Task: estimate the r2SCAN+rVV10 result for the etch step (*N)ZrF3 + HCl(g) → *NH + ZrClF3(g) (HCl breaking the last Zr-N back bond; once the site has reacted with 2 HF; Zr in place of the reacting Si atom; the site also has a dative bond to *NH2) on (0001)-oriented β-Si₃N₄ covered by NH₂ and NH species at respective areal densities of 6.0 and 6.0 per nm² (1.50 nm² cell).
Answer: highest occupied level of the slab relative to the vacuum level before reaction -5.08 eV, E_LUMO (slab, before reaction, vs. vacuum) -1.20 eV, highest occupied energy level of the slab relative to vacuum after the reaction step and removal of any gaseous product -4.28 eV and bottom of the slab's unoccupied states relative to vacuum at the end of the step, with any evolved gas removed -0.55 eV

Q: What does DFT (LDA) give for the polar Pca2₁ phase of Hf₀.₅Zr₀.₅O₂ with 6.25 cat.% La and Cl on 3.12% of anion sites (stress-free, one quasi-random Hf15Zr15La2O62Cl2 cell, uniform polarization reversal through the tetragonal structure) (remark: not checked against measurements; the tetragonal structure is distorted)?
A: The switching barrier Eb is 101.7 meV per formula unit, the energy offset of the reversed-polarization state from the starting state, without dopant migration is 40.7 meV per formula unit and the c-axis spontaneous polarization, half the polarization change on switching is 54.3 μC/cm2.

Task: estimate the DFT-HSE06 result for Sc on Zr's site next to Sc on Zr's site in monoclinic ZrO2 in P21/c (charge -1, spin 1/2, about C1 symmetry, nucleus: O with 2 Zr at 2.02 to 2.05 Å and 1 Sc at 2.15 Å, 2.76 Å from the atom with the most spin) (remark: this charge is never the stable one).
Answer: ¹⁷O hyperfine coupling (Axx + Ayy + Azz)/3 -2.84 MHz, electron–nuclear dipolar coupling constant T for ¹⁷O (A∥ = A_iso + 2T) -3.68 MHz, ¹⁷O quadrupole coupling constant 0.70 MHz, asymmetry parameter η 0.40, net unpaired spin inside the atomic Voronoi polyhedron 0.019 electrons and Ns↑ − Ns↓ in the atom's PAW sphere 0.001 electrons

Q: What does LC-ωPBE give for a Si dangling bond back-bonded to three O atoms near the SiO₂/Si(110) interface (4.3 Å into the amorphous SiO2 from interface 2, total charge 0, reaction: Si• + H2O → Si-OH + H) (remark: one path at one site in one model; an end point may not be fully relaxed; the climb out of an intermediate well exceeds this barrier; more than one step, with one saddle converged; not checked against measurements)?
A: The barrier height for the reverse reaction is 0.90 eV.

Task: estimate the rev-vdW-DF2 result for the band of the symmetric C-H stretch of CH3 bonded to Si (3 modes per cell) at the reacting site after the step O-H* + SiMe3(NMe2) → O-SiMe3* + HNMe2 on germanium (100)-(2×1) surface with one OH group and one hydrogen atom per dimer and the groups lined up on one side of the row (1.3 nm² cell) (remark: not checked against measurements; the product may have lower forms).
Answer: IIR per cell (E ⊥ surface) 2.0 km/mol

Q: What does DFT-HSE06 give for the (Sc(Hf)–Si(Hf)) defect complex in hafnium oxide in Pca2₁, #29 (charge -2, spin 1/2, about C1 symmetry, nucleus: Hf with 7 O at 2.09 to 2.23 Å, 3.32 Å from the atom with the most spin) (remark: the electron may be partly the host's own; the isotropic part lacks core polarization)?
A: The ¹⁷⁷Hf A-tensor eigenvalue of smallest magnitude is 7.01 MHz, the intermediate-magnitude principal value of the ¹⁷⁷Hf hyperfine tensor is 7.09 MHz and the largest-magnitude principal value of the ¹⁷⁷Hf hyperfine tensor is 8.87 MHz.

Q: What does DFT-HSE06 give for In vacancy in the vicinity of the a-In₂O₃/a-HfO₂ interface (3.0 Å into the amorphous In2O3 from interface 1) (remark: one site in one model; the glass itself may hold the carrier; includes a wider rearrangement of the stack; this method missed its lab check)?
A: The E(+3/+1) − EV, with EV of amorphous In₂O₃ is 0.92 eV and the E(+1/-1) − EV, with EV of amorphous In₂O₃ is 1.51 eV.

Task: estimate the HISS result for Al on Si's site near the interface of SiO2 on the polar faces of 4H-SiC (3.2 Å into the 4H-SiC from interface 1, the Si face, (0001), of 4H-SiC against SiO2, at a site bonded to 4 C, Fermi level at the VBM of 4H-SiC, against fcc Al and Si) (remark: one site in one model; a hybrid's energy for a metal is a doubtful reference; not checked against measurements).
Answer: defect formation energy in charge state -1 2.43 eV

Q: What does DFT-HSE06 give for the point defect Mo(Si) in zinc-blende silicon carbide (3C polytype, charge +1, spin 1/2, about D2d symmetry, nucleus: Si with 4 C at 1.88 to 1.89 Å, 5.34 Å from the atom with the most spin, mean of 8 alike) (remark: the isotropic part lacks core polarization)?
A: The ²⁹Si HFC Axx (principal value of smallest magnitude) is -1.18 MHz, the intermediate-magnitude principal value of the ²⁹Si hyperfine tensor is -1.24 MHz and the largest-magnitude principal component of A(²⁹Si) is -1.53 MHz.

Task: estimate the r2SCAN-D4/SMD//B3LYP-D4 with no outer waters result for the aqueous conversion of [Cu(NO3)3(H2O)2]⁻ (square pyramidal, doublet, ligand bound by 3 O) to [Cu(NO3)3(H2O)]⁻ (octahedral, doublet, ligand bound by 5 O) (balanced by liquid water; ligand, in any protonation state: nitrate) (remark: not checked against measurements).
Answer: Gibbs energy change under standard-state conditions at 25 °C 1.2 kJ mol⁻¹

Q: What does DFT (LDA) give for the polar Pca2₁ phase of HfO₂ with 3.12 cat.% Sc and H on 1.56% of anion sites (stress-free, one quasi-random Hf31ScO63H cell, uniform polarization reversal with oxygen crossing the cation planes, through Pbcm) (remark: not checked against measurements)?
A: The switching barrier Eb is 161.4 meV per formula unit, the energy offset of the reversed-polarization state from the starting state, without dopant migration is -0.1 meV per formula unit and the c-axis spontaneous polarization, half the polarization change on switching is 66.8 μC/cm2.

Q: What does LAK on r2SCAN geometries give for an O atom (bonded to 2 In and 1 Ga; 3.40 Å from the defect) at interstitial H (charge +1; as a hydroxyl; nearest metals Ga at 2.4 Å, Ga at 2.5 Å, In at 3.0 Å, Ga at 3.2 Å and Ga at 3.3 Å) in amorphous indium-gallium oxide (1:2 In:Ga) (remark: such values missed their lab check; a learned potential made the glass; includes a lasting rearrangement of the glass)?
A: The C_Q(¹⁷O) is -4.23 MHz.

Q: What does r2SCAN on HSE06 geometries give for the (Hf(Si)–N(O)) defect complex in alpha-quartz silica in P3₂21, #154 (charge +2, spin 1/2, about C1 symmetry, nucleus: Hf with 5 O at 1.87 to 2.47 Å and 1 N at 2.15 Å, part of the defect, 2.15 Å from the atom with the most spin) (remark: the isotropic part lacks core polarization)?
A: The isotropic component of the ¹⁷⁷Hf hyperfine tensor is -27.0 MHz and the axial part (A∥ − A_iso)/2 of the ¹⁷⁷Hf hyperfine tensor is 1.79 MHz.

Q: What does DFT-r2SCAN give for an O atom (bonded to 1 In and 3 Ga; 2.42 Å from the defect) at interstitial H (charge -1; as H on metal; nearest metals In at 1.8 Å, Ga at 2.0 Å, Zn at 2.0 Å, Ga at 2.8 Å and Ga at 3.1 Å) in amorphous In-Ga-Zn-O (In:Ga:Zn = 3:2:1) (remark: such values missed their lab check; a learned potential made the glass; usually not the lowest form at this charge)?
A: The C_Q(¹⁷O) is 4.92 MHz and the electric field gradient asymmetry parameter is 0.35.

Task: estimate the B2GP-PLYP-D3(BJ)//ωB97X-D3(BJ) result for the process e⁻ + Pt(OH)(Me-amd)(g) → Pt(OH)(g) + Me-amd⁺(g, rearranged) + 2 e⁻ (Me-amd: N,N'-dimethylacetamidinato) (remark: not checked against measurements).
Answer: reaction threshold energy from thermochemistry at 0 K 12.23 eV

Q: What does RPBE on rescaled r2SCAN geometries give for a free-standing (010) slab, 1.38 nm thick, of palladium monosilicide in Pnma, #62 (8 atomic layers, 300 K, current along [001]) (remark: not checked against measurements)?
A: The conductance per unit width in the ballistic limit (Fermi energy shifted by -0.2 eV) is 4.90 G₀/nm, the conductance per unit width in the ballistic limit (Fermi energy shifted by -0.1 eV) is 5.32 G₀/nm, the conductance per unit width in the ballistic limit (Fermi energy shifted by +0.1 eV) is 6.12 G₀/nm and the conductance per unit width in the ballistic limit (Fermi energy shifted by +0.2 eV) is 6.88 G₀/nm.